DFT (PBEsol) predicts that LuSbS (space group I4/mmm) has a N(E) within ~0.2 eV of E_F of 0.067 states/eV per atom, a VRH shear modulus G of 40.10 GPa, a Young's modulus (Voigt–Reuss–Hill average) of 103.5 GPa, a c11 of 142.9 GPa, a c12 of 90.55 GPa and a c13 of 26.60 GPa.
r²SCAN+SOC gives Nb2Ru (space group I4/mcm) a N(E) within ~0.2 eV of E_F of 0.972 states/eV per atom.
TM gives B4P2AsSb (space group P-4m2) (ε = -4.5% along [001], all other strain components zero) an elastic strain energy of 24.91 meV atom⁻¹ and an applied uniaxial stress (σ > 0 for tension) of -13.30 GPa.
DFT (PBEsol) gives Cr2Ir (space group Fd-3m) (remark: without LO-TO splitting) a maximum zone-center phonon frequency (no LO-TO splitting) of 295 cm⁻¹.
DFT (PBEsol) gives Mg2LaZn3 (space group P6/mmm) a N(E) within ~0.2 eV of E_F of 0.447 states/eV per atom, a VRH shear modulus G of 38.49 GPa, a Young's modulus (Voigt–Reuss–Hill average) of 94.65 GPa, a c11 of 99.69 GPa, a c12 of 36.90 GPa and a c13 of 31.29 GPa.
r²SCAN+rVV10 gives In2Al3Sb4As (space group R3m) a formation enthalpy of -0.24 eV atom⁻¹.
r²SCAN+D3(BJ) predicts that Sn3TeSe8 (space group R-3m) (applied [11-20]–[0001] shear of +0.75%) has a lowest zone-center optical phonon frequency (negative if imaginary) of 55.79 cm⁻¹.
PBEsol+DMFT gives MnFeB2 (space group Amm2) (+1.5% biaxial strain in the (001) plane) a max. long-lived d moment (PM state) of 1.617 μ_B and a largest instantaneous d-shell magnetic moment of 2.420 μ_B.